compound; symmetry; system; lab value; theory; surface energy σ [J m-2]
GaInS3(0 1 0) surface; #9; 10.0-Å-thick slab; -; PET-OMAD-S (machine-learned potential); 0.60
yttrium oxide(0001) surface; #167; 5.0-Å-thick slab; Y2O3 (cubic, Ia-3): mean surface energy = 1.66 J/m² (surface enthalpy); GGA-PBEsol; 1.42